ωB97X-D3(BJ) predicts that the gas-phase abstraction Rh(C2H4)2(acac) + Br → Rh(CH3C(O)CHC(CH2)O)(C2H4)2 + HBr (acac: acetylacetonate) has a net atomic charge of Rh in the first product by Hirshfeld partitioning of 0.36 e, a newly formed Br–H bond distance in product 2 of 1.42 Å, a BO_Mayer(Br–H) of the new bond in product 2 of 0.99 and a Hirshfeld charge of the bromine atom in the second product of -0.10 e.